Within hybrid DFT (HSE06), LiNi₃ in Pm3̄m is found to have a near-Fermi-level density of states (DOS, window half-width ≈ 0.4 eV) of 0.449 states/eV per atom, a spin polarization near the Fermi level of -62.04 %, a maximum zone-centre phonon frequency ω_max of the modelled cell of 457.9 cm^-1 and a largest on-site spin moment of 0.702 Bohr magnetons. L12 TiNi3 in Pm-3m was studied in hybrid DFT (HSE06), where its near-Fermi-level density of states (DOS, window half-width ≈ 0.4 eV) equals 0.486 states/eV per atom.